First-principles data

a C vacancy near the interface of SiO2 on 4H-SiC(11-20), 0.7 Å into the 4H-SiC from interface 1, at a site bonded to 4 Si; hybrid DFT (HSE06) (remark: one site in one model; this method missed its lab check); a_iso (29Si, atom with the most spin, q = -1) -481.5 MHz